DFT results

Co at the Σ27 (115)[1-10] symmetric tilt grain boundary in fcc Cu (one solute atom per 1.00 nm²) was studied in RPBE (remark: only its sign in r2SCAN was checked against measurements), where its change in Griffith work of interfacial separation per solute atom (Rice-Wang, negative if embrittling), solute at the energetically preferred site on either fracture surface equals -0.08 eV.
Within DFT (PBEsol), Mn at the [1-210](10-12) STGB in hcp Ru (tilt axis [1-210], boundary plane (10-12)) (solute coverage of one atom per 0.69 nm²) (remark: only its sign in r2SCAN was checked against measurements) is found to have a change in Griffith work of interfacial separation per solute atom (Rice-Wang, negative if embrittling), solute at the energetically preferred site on either fracture surface of 0.17 eV.